When orthorhombic PbVO3Cl [Pnma, no. 62] is calculated with MS2, the formation energy is -1.92 eV per atom.
When rock-salt manganese(II) oxide [Fm-3m, no. 225] is calculated with PBE+U, the formation energy is -1.99 eV per atom. Experiment gives MnO (Fm-3m) a formation enthalpy of -385 kJ/mol (cubic, 298 K).